{"formula": "Th2Al2C3", "sg": "Pnnm", "case": "substitutional Ba on the Th site, 1 in every 8 substituted", "xc": "PBEsol", "ΔE_sub [eV]": 3.4}